First-principles data

compound  symmetry  system  method  remark  result
ordered In<sub>0.4</sub>Ga<sub>0.6</sub>As  I-4m2  on the lattice of In2Ga3Sb5  r²SCAN  -  mean nearest-neighbour distance 2.717 Å; mean As-site bond distance (CN = 4) 2.731 Å
β-selenium dioxide  Pmc2<sub>1</sub>  +0.8% biaxial strain in the (001) plane  rVV10  without LO-TO splitting  highest optical phonon frequency at Γ 857 cm^-1
SrCa<sub>2</sub>P<sub>2</sub>  P-3m1  -  r²SCAN  -  effective mass of electrons 0.74 mₑ
Mo<sub>2</sub>RuIr<sub>5</sub>Al<sub>4</sub>  I4/mmm  -  GGA-PBEsol  -  electronic DOS in a window of about ±0.4 eV centered on the Fermi energy 0.320 states/eV per atom
LiRuF<sub>6</sub>  P312  -  r²SCAN  -  volume 11.8 Å3/atom
NbOIBr2  C2  -  optB88-vdW  -  computed minimum direct band gap 1.054 eV
Sr2AlVO6  Fm-3m  -  GGA-PBEsol  -  volume 10.9 Å3/atom
RbK4AuAs2  R-3m  fixed RbK4AuSb2 cell  r²SCAN  -  mean nearest-neighbour distance 3.201 Å; average first-shell bond length around the As site 2.526 Å
half-Heusler HfPtGe  F-43m  -  HSE  doubtful: it includes the strain energy of another functional's geometry  formation energy per atom -1.15 eV/atom
MoV2N  C2/m  -  PBEsol+DMFT  -  computed band gap 0.00 eV
Nb<sub>2</sub>S<sub>5</sub>  C2/m  -  r²SCAN  doubtful: it relaxed to a cell whose proportions differ from the given one's by over 8%  speed of sound (shear waves, polycrystal) 1.846 km/s; Debye temperature from elastic wave velocities 199.8 K
paramontroseite VO2  Pnma  +2% biaxial strain in the (001) plane  DFT-LDA  -  electronic DOS in a window of about ±0.4 eV centered on the Fermi energy 0.590 states/eV per atom; spin polarization near the Fermi level 88.57 %; maximum local spin moment 1.135 μB
BaSc<sub>2</sub>Ag<sub>3</sub>  P4/mmm  -  HSE  -  volume 23.8 Å3/atom
GaAl3P3Sb  Cm  -  PET-OMat-S (machine-learned potential)  -  frequency of the lowest Γ-point optical mode (negative values denote imaginary frequencies) 59.42 cm^-1
SrCaSb  I4/mmm  -  MACE-MPA-0+D3(BJ) (machine-learned potential)  -  frequency of the lowest Γ-point optical mode (negative values denote imaginary frequencies) 61.09 cm^-1
LaYCu<sub>2</sub>Ga<sub>2</sub>  P-3m1  -  PET-MAD-S 1.6 (machine-learned potential)  -  volume 20.7 Å3/atom